Be2BC in R3m; r²SCAN; magnetic moment: 0.00 μB per atom
YTc2 in P63/mmc; r²SCAN; magnetic moment: 0.00 μB per atom
Mg₂HgCd in Pmm2; r²SCAN; magnetic moment: 0.00 μB per atom
NaBiCl₄ in P1̄; r²SCAN+rVV10; magnetic moment: 0.00 μB per atom
MgSbI2 in P-3m1; rev-vdW-DF2; magnetic moment: 0.00 μB per atom
Li₄BN₂(N₃) in P4/mmm; r²SCAN; magnetic moment: 0.00 μB per atom
K₄BeP₂ in R3̄m; HSE; magnetic moment: 0.00 μB per atom
Li2ThSb2 in P-3m1; r²SCAN+rVV10; magnetic moment: 0.00 μB per atom
Mg₂GaTe₂I₃ in P3m1; r²SCAN+rVV10; magnetic moment: 0.00 μB per atom
Y₃AsS₂ in I4/mmm; r²SCAN; magnetic moment: 0.00 μB per atom
NaTh₂Se₆ in Pmm2; r²SCAN+rVV10; magnetic moment: 0.00 μB per atom
La₃AlCl₃ in Pm3̄m; r²SCAN+rVV10; magnetic moment: 0.00 μB per atom
B2SeS in R3m; r²SCAN+rVV10; magnetic moment: 0.00 μB per atom
ZrNCl in R-3m; r²SCAN+rVV10; magnetic moment: 0.00 μB per atom
L12 Fe₃Pt in Pm3̄m; r²SCAN; magnetic moment: 2.34 μB per atom; vs measured: saturation moment per atom = 2.2 μB (Cu3Au (L1_2) type, ordered, extrapolated to 0 K, magnetization)
Rb2Ag3P2 in P-3m1; r²SCAN; magnetic moment: 0.00 μB per atom
ZnGa₂P₄ in C222₁; r²SCAN; magnetic moment: 0.00 μB per atom
Ti₃Mo₂ in I4/mmm; r²SCAN; magnetic moment: 0.12 μB per atom
Pb₃(CN₂)S₂ in C2/m; r²SCAN+rVV10; magnetic moment: 0.00 μB per atom
NaAl(SO₄)₂ in P3̄; r²SCAN; magnetic moment: 0.00 μB per atom
trigonal Y₂O₂S; HSE; magnetic moment: 0.00 μB per atom
KGeClF₂ in P2₁/m; GGA-PBE; magnetic moment: 0.00 μB per atom
LaZnSn in P6̄m2; r²SCAN; magnetic moment: 0.00 μB per atom
PbTaS₂ in P6₃/mmc; vdW-DF-cx; magnetic moment: 0.00 μB per atom
TiNbMoB₂ in Pmc2₁; r²SCAN; magnetic moment: 0.00 μB per atom
NaAlSiO4 in Cc; r²SCAN; magnetic moment: 0.00 μB per atom
LuSeF in Cmcm; r²SCAN+D4; magnetic moment: 0.00 μB per atom
Au₃Cd in P6₃/mmc; r²SCAN; magnetic moment: 0.00 μB per atom
Li₃CuS₂ in Ibam; HSE; magnetic moment: 0.00 μB per atom
Pb3O2F2 in Immm; r²SCAN+rVV10; magnetic moment: 0.00 μB per atom
PaWBeB in P2₁2₁2₁; GGA-PBEsol; magnetic moment: 0.00 μB per atom
KGeP in R3m; r²SCAN+rVV10; magnetic moment: 0.00 μB per atom